Simulation summary

α-cristobalite SiO2(101) with a single-silanol density of 4.9 nm⁻², band of the Si-O stretch of O bonded to Hf and Si (mixed with the Hf-O stretch of O bonded to Hf and Si; one mode per cell) at the reacting site after the step O-H* + HfI4 → O-HfI3* + HI, cell area 1.6 nm²
functional: rev-vdW-DF2
remark: such values missed their lab check in r2SCAN+rVV10; the product may have lower forms
harmonic frequency: 989 cm-1